When Gd2CF2 (P-3m1) is calculated with r2SCAN, the rms vibrational amplitude of gadolinium along a single axis at T = 0 K is 0.031 Å, the rms vibrational amplitude of carbon along a single axis at T = 0 K is 0.061 Å and the rms vibrational amplitude of fluorine along a single axis at T = 0 K is 0.060 Å.
We ran r2SCAN on triclinic BGGS (P1) and found that its rms vibrational amplitude of barium along a single axis at T = 0 K is 0.050 Å, its rms vibrational amplitude of gallium along a single axis at T = 0 K is 0.044 Å, its rms vibrational amplitude of germanium along a single axis at T = 0 K is 0.042 Å and its rms vibrational amplitude of sulfur along a single axis at T = 0 K is 0.055 Å.
We ran r2SCAN+rVV10 on triclinic Al2MgTeSe3 (P1) and found that its rms vibrational amplitude of magnesium along a single axis at T = 0 K is 0.062 Å, its rms vibrational amplitude of aluminum along a single axis at T = 0 K is 0.053 Å, its rms vibrational amplitude of tellurium along a single axis at T = 0 K is 0.041 Å and its rms vibrational amplitude of selenium along a single axis at T = 0 K is 0.046 Å.
When monoclinic GdNO5H2 (P21) is calculated with r2SCAN+rVV10, the rms vibrational amplitude of gadolinium along a single axis at T = 0 K is 0.032 Å, the rms vibrational amplitude of nitrogen along a single axis at T = 0 K is 0.054 Å, the rms vibrational amplitude of hydrogen along a single axis at T = 0 K is 0.139 Å and the rms vibrational amplitude of oxygen along a single axis at T = 0 K is 0.064 Å.
We ran r2SCAN+rVV10 on rhombohedral silver gallium telluride (R3m) and found that its rms vibrational amplitude of silver along a single axis at T = 0 K is 0.056 Å, its rms vibrational amplitude of gallium along a single axis at T = 0 K is 0.050 Å and its rms vibrational amplitude of tellurium along a single axis at T = 0 K is 0.045 Å.
When monoclinic Ga2TeS2 (Cc) is calculated with r2SCAN+rVV10, the rms vibrational amplitude of gallium along a single axis at T = 0 K is 0.045 Å, the rms vibrational amplitude of tellurium along a single axis at T = 0 K is 0.039 Å and the rms vibrational amplitude of sulfur along a single axis at T = 0 K is 0.057 Å.
When ZnP2O6 (Cc) is calculated with r2SCAN, the rms vibrational amplitude of zinc along a single axis at T = 0 K is 0.047 Å, the rms vibrational amplitude of phosphorus along a single axis at T = 0 K is 0.044 Å and the rms vibrational amplitude of oxygen along a single axis at T = 0 K is 0.066 Å.
We ran r2SCAN+rVV10 on monoclinic ordered GeTe0.5Se0.5 (Pm) and found that its rms vibrational amplitude of germanium along a single axis at T = 0 K is 0.049 Å, its rms vibrational amplitude of tellurium along a single axis at T = 0 K is 0.040 Å and its rms vibrational amplitude of selenium along a single axis at T = 0 K is 0.048 Å.
We ran r2SCAN+rVV10 on monoclinic GaCd2AgSe2S2 (Cm) and found that its rms vibrational amplitude of silver along a single axis at T = 0 K is 0.058 Å, its rms vibrational amplitude of cadmium along a single axis at T = 0 K is 0.050 Å, its rms vibrational amplitude of gallium along a single axis at T = 0 K is 0.047 Å, its rms vibrational amplitude of selenium along a single axis at T = 0 K is 0.047 Å and its rms vibrational amplitude of sulfur along a single axis at T = 0 K is 0.055 Å.
We ran r2SCAN+rVV10 on orthorhombic Sr2GeSe2S2 (Ama2) and found that its rms vibrational amplitude of strontium along a single axis at T = 0 K is 0.047 Å, its rms vibrational amplitude of germanium along a single axis at T = 0 K is 0.041 Å, its rms vibrational amplitude of selenium along a single axis at T = 0 K is 0.046 Å and its rms vibrational amplitude of sulfur along a single axis at T = 0 K is 0.054 Å.
We ran r2SCAN on BaB5O7F3 (Cmc21) and found that its rms vibrational amplitude of barium along a single axis at T = 0 K is 0.037 Å, its rms vibrational amplitude of boron along a single axis at T = 0 K is 0.054 Å, its rms vibrational amplitude of oxygen along a single axis at T = 0 K is 0.059 Å and its rms vibrational amplitude of fluorine along a single axis at T = 0 K is 0.070 Å.
When monoclinic Ag2SrGeSe2S2 (C2) is calculated with r2SCAN, the rms vibrational amplitude of silver along a single axis at T = 0 K is 0.054 Å, the rms vibrational amplitude of strontium along a single axis at T = 0 K is 0.053 Å, the rms vibrational amplitude of germanium along a single axis at T = 0 K is 0.042 Å, the rms vibrational amplitude of selenium along a single axis at T = 0 K is 0.047 Å and the rms vibrational amplitude of sulfur along a single axis at T = 0 K is 0.057 Å.
We ran r2SCAN+U on hexagonal cerium phosphate (P6222) and found that its rms vibrational amplitude of cerium along a single axis at T = 0 K is 0.033 Å, its rms vibrational amplitude of phosphorus along a single axis at T = 0 K is 0.041 Å and its rms vibrational amplitude of oxygen along a single axis at T = 0 K is 0.061 Å.
When rhombohedral RhFeNi2O6 (R3) is calculated with r2SCAN+U, the rms vibrational amplitude of nickel along a single axis at T = 0 K is 0.037 Å, the rms vibrational amplitude of iron along a single axis at T = 0 K is 0.039 Å, the rms vibrational amplitude of rhodium along a single axis at T = 0 K is 0.029 Å and the rms vibrational amplitude of oxygen along a single axis at T = 0 K is 0.053 Å.
When MgSO4·H2O (C2/c) is calculated with r2SCAN, the rms vibrational amplitude of magnesium along a single axis at T = 0 K is 0.052 Å, the rms vibrational amplitude of hydrogen along a single axis at T = 0 K is 0.133 Å, the rms vibrational amplitude of sulfur along a single axis at T = 0 K is 0.042 Å and the rms vibrational amplitude of oxygen along a single axis at T = 0 K is 0.062 Å.
When monoclinic InAgSeS (Cc) is calculated with r2SCAN+rVV10, the rms vibrational amplitude of silver along a single axis at T = 0 K is 0.058 Å, the rms vibrational amplitude of indium along a single axis at T = 0 K is 0.044 Å, the rms vibrational amplitude of selenium along a single axis at T = 0 K is 0.047 Å and the rms vibrational amplitude of sulfur along a single axis at T = 0 K is 0.055 Å.
When monoclinic CdAg2SiSe2S2 (C2) is calculated with r2SCAN, the rms vibrational amplitude of silver along a single axis at T = 0 K is 0.059 Å, the rms vibrational amplitude of cadmium along a single axis at T = 0 K is 0.049 Å, the rms vibrational amplitude of silicon along a single axis at T = 0 K is 0.049 Å, the rms vibrational amplitude of selenium along a single axis at T = 0 K is 0.047 Å and the rms vibrational amplitude of sulfur along a single axis at T = 0 K is 0.055 Å.
We ran r2SCAN+rVV10 on monoclinic ordered MgTe0.5Se0.5 (Cm) and found that its rms vibrational amplitude of magnesium along a single axis at T = 0 K is 0.062 Å, its rms vibrational amplitude of tellurium along a single axis at T = 0 K is 0.044 Å and its rms vibrational amplitude of selenium along a single axis at T = 0 K is 0.047 Å.
We ran r2SCAN+rVV10 on triclinic Ag2BaGeTe3Se (P1) and found that its rms vibrational amplitude of silver along a single axis at T = 0 K is 0.064 Å, its rms vibrational amplitude of barium along a single axis at T = 0 K is 0.045 Å, its rms vibrational amplitude of germanium along a single axis at T = 0 K is 0.044 Å, its rms vibrational amplitude of tellurium along a single axis at T = 0 K is 0.044 Å and its rms vibrational amplitude of selenium along a single axis at T = 0 K is 0.049 Å.
When trigonal InBaIO6 (P312) is calculated with r2SCAN, the rms vibrational amplitude of barium along a single axis at T = 0 K is 0.039 Å, the rms vibrational amplitude of indium along a single axis at T = 0 K is 0.035 Å, the rms vibrational amplitude of iodine along a single axis at T = 0 K is 0.031 Å and the rms vibrational amplitude of oxygen along a single axis at T = 0 K is 0.059 Å.
We ran r2SCAN+rVV10 on monoclinic tellurium trioxide (C2/m) and found that its rms vibrational amplitude of tellurium along a single axis at T = 0 K is 0.032 Å and its rms vibrational amplitude of oxygen along a single axis at T = 0 K is 0.055 Å.
When orthorhombic RuBi2AgO8 (Cmmm) is calculated with r2SCAN, the rms vibrational amplitude of silver along a single axis at T = 0 K is 0.036 Å, the rms vibrational amplitude of bismuth along a single axis at T = 0 K is 0.029 Å, the rms vibrational amplitude of ruthenium along a single axis at T = 0 K is 0.031 Å and the rms vibrational amplitude of oxygen along a single axis at T = 0 K is 0.061 Å.
When tetragonal TiCr2O4 (I41/amd) is calculated with r2SCAN+U, the rms vibrational amplitude of chromium along a single axis at T = 0 K is 0.045 Å, the rms vibrational amplitude of titanium along a single axis at T = 0 K is 0.041 Å and the rms vibrational amplitude of oxygen along a single axis at T = 0 K is 0.061 Å.
When orthorhombic InBiBa2S5 (Cmc21) is calculated with r2SCAN+rVV10, the rms vibrational amplitude of barium along a single axis at T = 0 K is 0.040 Å, the rms vibrational amplitude of bismuth along a single axis at T = 0 K is 0.036 Å, the rms vibrational amplitude of indium along a single axis at T = 0 K is 0.041 Å and the rms vibrational amplitude of sulfur along a single axis at T = 0 K is 0.055 Å.
When VP2S6 (P1) is calculated with r2SCAN+rVV10, the rms vibrational amplitude of vanadium along a single axis at T = 0 K is 0.046 Å, the rms vibrational amplitude of phosphorus along a single axis at T = 0 K is 0.047 Å and the rms vibrational amplitude of sulfur along a single axis at T = 0 K is 0.055 Å.
We ran r2SCAN on rhombohedral RhBi2AgO6 (R3) and found that its rms vibrational amplitude of silver along a single axis at T = 0 K is 0.048 Å, its rms vibrational amplitude of bismuth along a single axis at T = 0 K is 0.031 Å, its rms vibrational amplitude of rhodium along a single axis at T = 0 K is 0.032 Å and its rms vibrational amplitude of oxygen along a single axis at T = 0 K is 0.061 Å.
When monoclinic BaMn2O9P2 (C2) is calculated with r2SCAN+U, the rms vibrational amplitude of barium along a single axis at T = 0 K is 0.039 Å, the rms vibrational amplitude of manganese along a single axis at T = 0 K is 0.042 Å, the rms vibrational amplitude of phosphorus along a single axis at T = 0 K is 0.041 Å and the rms vibrational amplitude of oxygen along a single axis at T = 0 K is 0.059 Å.
When NaGe3P3 (Pmc21) is calculated with r2SCAN, the rms vibrational amplitude of sodium along a single axis at T = 0 K is 0.078 Å, the rms vibrational amplitude of germanium along a single axis at T = 0 K is 0.043 Å and the rms vibrational amplitude of phosphorus along a single axis at T = 0 K is 0.050 Å.
When triclinic V2TaMgO6 (P1) is calculated with r2SCAN+U, the rms vibrational amplitude of magnesium along a single axis at T = 0 K is 0.050 Å, the rms vibrational amplitude of tantalum along a single axis at T = 0 K is 0.028 Å, the rms vibrational amplitude of vanadium along a single axis at T = 0 K is 0.038 Å and the rms vibrational amplitude of oxygen along a single axis at T = 0 K is 0.052 Å.
We ran r2SCAN+rVV10 on orthorhombic CdHg2Te2S (Cmc21) and found that its rms vibrational amplitude of mercury along a single axis at T = 0 K is 0.049 Å, its rms vibrational amplitude of cadmium along a single axis at T = 0 K is 0.049 Å, its rms vibrational amplitude of tellurium along a single axis at T = 0 K is 0.043 Å and its rms vibrational amplitude of sulfur along a single axis at T = 0 K is 0.054 Å.
We ran r2SCAN+U on trigonal VCrInF6 (P312) and found that its rms vibrational amplitude of indium along a single axis at T = 0 K is 0.055 Å, its rms vibrational amplitude of chromium along a single axis at T = 0 K is 0.045 Å, its rms vibrational amplitude of vanadium along a single axis at T = 0 K is 0.047 Å and its rms vibrational amplitude of fluorine along a single axis at T = 0 K is 0.068 Å.
We ran r2SCAN+U on rhombohedral VCrIn2O6 (R3) and found that its rms vibrational amplitude of indium along a single axis at T = 0 K is 0.033 Å, its rms vibrational amplitude of chromium along a single axis at T = 0 K is 0.036 Å, its rms vibrational amplitude of vanadium along a single axis at T = 0 K is 0.037 Å and its rms vibrational amplitude of oxygen along a single axis at T = 0 K is 0.053 Å.